Task: estimate the SOGGA result for orthorhombic PtScGe [Pnma, No. 62].
Answer: density of states N(E) averaged over approximately E_F ± 0.4 eV 0.432 states/eV per atom

Q: What does HSEsol give for a zinc-for-indium substitution (ZnIn) in orthorhombic In2Au5Pd [Pbam, No. 55] (12.5% Zn doping)?
A: The density of states N(E) averaged over approximately E_F ± 0.4 eV is 0.280 states/eV per atom.

Task: estimate the LDA result for trigonal Al4YMg [P-3m1, No. 164].
Answer: density of states N(E) averaged over approximately E_F ± 0.4 eV 0.474 states/eV per atom

Q: What does HSE06 give for Eu substituting for Sr (next to 2 Pd and 10 Sn) in Sr2PdSn3 [Fmmm] (12.5% Eu)?
A: The density of states N(E) averaged over approximately E_F ± 0.4 eV is 0.374 states/eV per atom, the spin polarisation near the Fermi level is -0.55 %, the M_tot per cell is 7.108 μB and the largest local magnetic moment (spin contribution) is 7.018 μB.

Task: estimate the HSE06 result for a neutral oxygen-site vacancy (VO) (site 1 of 3) in triclinic TaZrSr2O6 [P-1, No. 2] (30 atoms/cell).
Answer: density of states N(E) averaged over approximately E_F ± 0.4 eV 0.222 states/eV per atom

Q: What does BEEF-vdW give for a hafnium-for-zirconium substitution (HfZr) (site 1 of 2) in hexagonal GaCuZr [P-6m2, No. 187] (substitution level 1/12)?
A: The density of states N(E) averaged over approximately E_F ± 0.4 eV is 0.624 states/eV per atom.

Q: What does PBEsol give for a neutral vanadium-site vacancy (v(V)) (site 3 of 5) in tetragonal IrMoV14 [P4/mmm, No. 123] (32 atoms/cell)?
A: The density of states N(E) averaged over approximately E_F ± 0.4 eV is 1.210 states/eV per atom.

Task: estimate the HSE06 result for a neutral iridium-site vacancy (VIr) (site 3 of 3) in orthorhombic Ir5WTi6 [Cmmm, No. 65] (36 atoms/cell).
Answer: density of states N(E) averaged over approximately E_F ± 0.4 eV 0.456 states/eV per atom

Task: estimate the HSE12s result for a boron-for-carbon substitution (BC) in tetragonal dititanium carbide [I4_1/amd, No. 141] (substitution level 1/8).
Answer: density of states N(E) averaged over approximately E_F ± 0.4 eV 0.408 states/eV per atom

Q: What does r2SCAN+rVV10 give for a bromine-for-tellurium substitution (BrTe) (4-fold site) in rhombohedral Rh3Te8 [R-3, No. 148] (substitution level 1/24)?
A: The density of states N(E) averaged over approximately E_F ± 0.4 eV is 0.300 states/eV per atom.

Q: What does HSE12s give for a cadmium-for-gallium substitution (CdGa) (site 2 of 5) in orthorhombic Ga7CuBa2 [Cmm2, No. 35] (substitution level 1/21) (remark: doubtful)?
A: The density of states N(E) averaged over approximately E_F ± 0.4 eV is 0.314 states/eV per atom.

Task: estimate the LDA result for rhombohedral RhAg2Cl6 [R-3, No. 148].
Answer: density of states N(E) averaged over approximately E_F ± 0.4 eV 0.874 states/eV per atom

Q: What does HSEsol give for MnCo2Al [P4/mmm]?
A: The density of states N(E) averaged over approximately E_F ± 0.4 eV is 0.550 states/eV per atom, the spin polarisation near the Fermi level is -33.61 % and the largest local magnetic moment (spin contribution) is 3.548 μB.

Q: What does r2SCAN+D3(BJ) give for a neutral sulfur-site vacancy (VS) (site 3 of 8) in trigonal Nb2ZrSnS8 [P3m1, No. 156] (48 atoms/cell)?
A: The density of states N(E) averaged over approximately E_F ± 0.4 eV is 0.430 states/eV per atom.

Task: estimate the HSE06 result for tetragonal ZnAg2AsSe4 [I-4, No. 82].
Answer: density of states N(E) averaged over approximately E_F ± 0.4 eV 0.287 states/eV per atom

Q: What does r2SCAN give for a neutral Si vacancy (site 3 of 4) in Si7C3 [I-4m2] (50-atom cell)?
A: The density of states N(E) averaged over approximately E_F ± 0.4 eV is 0.057 states/eV per atom.

Task: estimate the PBEsol result for a neutral tin-site vacancy (VSn) (site 2 of 4) in tetragonal Sn9La2Mg [P4/mmm, No. 123] (24 atoms/cell).
Answer: density of states N(E) averaged over approximately E_F ± 0.4 eV 0.547 states/eV per atom

Task: estimate the r2SCAN-L result for Sn substituting for Zr in ZrTi2TaN4 [P2/m] (1 in 4).
Answer: density of states N(E) averaged over approximately E_F ± 0.4 eV 0.433 states/eV per atom

Q: What does r2SCAN give for an arsenic-for-nickel substitution (AsNi) (11-fold site) in hexagonal dinickel germanide [P6_3/mmc, No. 194] (substitution level 1/24)?
A: The density of states N(E) averaged over approximately E_F ± 0.4 eV is 0.499 states/eV per atom.

Task: estimate the r2SCAN result for rhombohedral SnAg6Mg8 [R-3, No. 148].
Answer: density of states N(E) averaged over approximately E_F ± 0.4 eV 0.328 states/eV per atom

Q: What does LDA give for an oxygen-for-boron substitution (OB) in CrB-type nickel monoboride (substitution level 1/12)?
A: The density of states N(E) averaged over approximately E_F ± 0.4 eV is 0.392 states/eV per atom.

Q: What does PBEsol give for a silver-for-nickel substitution (AgNi) (next to 1 Co and 11 Ni) in tetragonal Ni8Co [I4/mmm, No. 139] (substitution level 1/24)?
A: The density of states N(E) averaged over approximately E_F ± 0.4 eV is 1.377 states/eV per atom, the spin polarisation near the Fermi level is -67.88 %, the M_tot per cell is 18.94 μB and the largest local magnetic moment (spin contribution) is 1.801 μB.

Task: estimate the LDA result for a sheet of PtTa2S4Se2.
Answer: density of states N(E) averaged over approximately E_F ± 0.4 eV 0.145 states/eV per atom

Task: estimate the HSE06 result for a neutral molybdenum-site vacancy (VMo) in hexagonal MoTa2N3 [P-62m, No. 189] (36 atoms/cell).
Answer: density of states N(E) averaged over approximately E_F ± 0.4 eV 0.200 states/eV per atom

Task: estimate the r2SCAN+SOC result for Ge substituting for Al in NbWAlC [P-3m1] (1 in 8).
Answer: density of states N(E) averaged over approximately E_F ± 0.4 eV 0.433 states/eV per atom

Task: estimate the optB88-vdW result for orthorhombic Ga4PtY [Cmcm, No. 63].
Answer: density of states N(E) averaged over approximately E_F ± 0.4 eV 0.293 states/eV per atom

Task: estimate the r2SCAN+D3(BJ)-ATM result for LaSc3I4Br4 [Cm].
Answer: density of states N(E) averaged over approximately E_F ± 0.4 eV 0.752 states/eV per atom

Task: estimate the rVV10 result for an arsenic-for-sulfur substitution (As(S)) (site 5 of 8) in triclinic V3MoS8 [P1, No. 1] (substitution level 1/16).
Answer: density of states N(E) averaged over approximately E_F ± 0.4 eV 0.570 states/eV per atom, spin polarisation near the Fermi level 0.91 %, M_tot per cell 3.628 μB and largest local magnetic moment (spin contribution) 0.855 μB

Task: estimate the r2SCAN result for Sr4CdInAg8Ga6 [I-42m].
Answer: density of states N(E) averaged over approximately E_F ± 0.4 eV 0.497 states/eV per atom and ΔH_mix relative to Sr2InAg4Ga3 (P-4m2) and Sr2CdAg4Ga3 (P-4m2) 1.858 meV atom⁻¹

Task: estimate the HISS result for a neutral nickel-site vacancy (VNi) (site 2 of 2) in hexagonal Ni6PdFe [P-6m2, No. 187] (24 atoms/cell) (remark: doubtful: the cells may be in different spin or electronic states, so their differences needn't come from the stated change).
Answer: density of states N(E) averaged over approximately E_F ± 0.4 eV 0.216 states/eV per atom, spin polarisation near the Fermi level -14.02 % and M_tot per cell 25.75 μB

Task: estimate the r2SCAN result for rhombohedral Mo3Nb2 [R-3m, No. 166].
Answer: density of states N(E) averaged over approximately E_F ± 0.4 eV 0.544 states/eV per atom

Q: What does HSE06 give for Sc substituting for Zr (site 3 of 3) in Hf2Zr6CN7 [P-1] (1 in 12)?
A: The density of states N(E) averaged over approximately E_F ± 0.4 eV is 0.245 states/eV per atom.